Formula; System; Theory; Remark; ΔEel for the reaction [eV]; Gibbs reaction energy at 200 °C, all gases at 1 bar each [eV]; Gibbs reaction energy at 300 °C, all gases at 1 bar each [eV]; Gibbs reaction energy at 400 °C, all gases at 1 bar each [eV]
the reaction ZrCp2Cl2(g) + 9/2 SiH2I2(g) → ZrSi2(s) + 2 CpH(g) + 3/2 SiI4(g) + SiCl2(g) + 2 H2(g) + 3 HI(g); -; optB88-vdW//rev-vdW-DF2; this method missed its lab check, putting depositions too far uphill; 5.30; 2.80; 2.33; 1.85
reaction Ir(EtCp)(cod)(g) + 13/12 HCHO(g) → Ir(s) + 13/6 cyclo[C(CHCH3)CHCHCHCH](g) + 11/12 CH4(g) + 13/12 H2O(g); cod: 1,5-cyclooctadiene; rev-vdW-DF2; this method missed its lab check, putting depositions too far uphill; 0.01; -2.05; -2.45; -2.85
reaction W((CH3)3CN)2(N(CH3)2)2(g) + 3 H2(g) → W(s) + 4 HCN(g) + 8 CH4(g); -; RPBE//rev-vdW-DF2; this method missed its lab check, putting depositions too far uphill; 0.20; -6.04; -7.26; -8.46
reaction Ti(CH3CH(CH3)O)4(g) + 2 SiH4(g) → TiSi2(s) + 3 CH3C(CH3)O(g) + C2H2(g) + CO(g) + 8 H2(g); -; rev-vdW-DF2; this method missed its lab check, putting depositions too far uphill; 9.54; 1.65; 0.28; -1.10
the reaction Ru(EtCp)(dmpd)(g) + 29/2 O2(g) → Ru(s) + 14 CO2(g) + 9 H2(g) + H2O(g); dmpd: 2,4-dimethylpentadienyl; r²SCAN+rVV10//rev-vdW-DF2; this method missed its lab check, putting depositions too far uphill; -55.28; -61.18; -62.15; -63.14
reaction of Mo(C6H6)2(g) with 2 SiH3CH3(g) to give MoSi2(s), 2 C6H6(g), C2H4(g) and 4 H2(g); -; optB88-vdW//rev-vdW-DF2; this method missed its lab check, putting depositions too far uphill; -1.12; -3.63; -4.09; -4.55